The recoil ejection of N from the surface of free monolayer of h-BN (kick along the outward normal to the N atom, which has 3 N-B bonds to the surface and is outermost, 4.06 nm² cell at 0 K, one trajectory after a recoil of 20.66 eV) was studied in r²SCAN molecular dynamics, where its N kinetic energy perpendicular to the surface at 40.11 fs equals 1.62 eV and its N kinetic energy perpendicular to the surface at 51.81 fs equals 1.40 eV.